| crystal | space group | system | method | remark | result |
|---|---|---|---|---|---|
| In3Ga4P5As2 | Cm, no. 8 | neutral Ga-on-P antisite (site 2 of 5), 42 atoms per supercell, pure elements as reference | r2SCAN meta-GGA | doubtful | E_form 2.31 eV |
| Ti5Cu3Al2 | P3m1, no. 156 | neutral Al-on-Cu antisite (site 3 of 3), 40 atoms per supercell, pure elements as reference | HSE06 hybrid DFT | doubtful: it includes the strain energy of another functional's geometry | E_form -0.22 eV |
| (10-11)-oriented Ti7Sn4 surface | R-3m, no. 166 | 4.8-Å-thick slab | r2SCAN+D3(BJ)-ATM | - | density of states N(E) averaged over approximately E_F ± 0.2 eV 0.858 states/eV per atom |
| VZnHgGa | Pmmm, no. 47 | - | r2SCAN+SOC | - | mean atomic volume 15.6 Å^3/atom |
| (1 1 0)-oriented Rb2PdCl3I surface | Amm2, no. 38 | 10.3-Å-thick slab | r2SCAN+rVV10 | - | calculated energy band gap 1.30 eV |
| Cd3PI3 | Pm | Si substituting for P, 1 in 4 | r2SCAN meta-GGA | - | substitution energy E_sub 2.23 eV |
| ordered Ge0.4Si0.6 | I-4m2, no. 119 | neutral vacant Si site (site 3 of 3), 30 atoms/cell | TPSS | - | calculated energy gap between occupied and unoccupied states 0.000 eV |
| (0 1 0)-oriented Ta5Cr surface | Cmmm, no. 65 | 13.6-Å-thick slab | GGA-PBEsol | - | WF 4.82 eV |